Calculated properties

With r2SCAN+rVV10, we obtain for Cr2PdSe4 [C2/m] a density of 6.47 g/cm³, a cohesive energy of 3.91 eV/atom and a states at Fermi level of 0.341 per eV per atom.